Calculated properties

Calculations on Sr3Au3Al [C2/m] with r2SCAN meta-GGA yield a states at Fermi level with spin-orbit coupling of 0.60 per eV per atom.
Calculations on TiNi$_2$S$_3$ [P2$_1$/m] with r2SCAN+rVV10 yield a largest spin moment within a sphere of 0.62 μB.
Calculations on FeBaNaH$_6$ [F-43m] with HSE06 hybrid DFT yield a sizes of the largest moments within atomic spheres (Fe) of 0.87 μB.
Calculations on MnGe$_6$Se$_8$ [R-3] with HSE06 hybrid DFT yield a calculated least direct gap of 0.10 eV.
Calculations on Ba$_2$Se$_3$ [C2/m] with r2SCAN meta-GGA yield a r2SCAN gap without the coupling of 1.55 eV.
With r2SCAN+rVV10, we obtain for Ru$_2$Cs$_3$OCl$_{10}$ [I4/mmm] an electrons per atom (filled shells, Cl 3p) of 5.4 and a band centre from the Fermi level (filled shells, Cl 3p) of -2.39 eV.
With HSE06 hybrid DFT, we obtain for ZnKAs [P6$_3$/mmc] a calculated band gap of 1.2 eV.
With r2SCAN meta-GGA, we obtain for BiAg$_2$SrF$_8$ [P-1] a log moment slope with log volume of 0.39 and a hydrostatic bulk modulus of 58.3 GPa.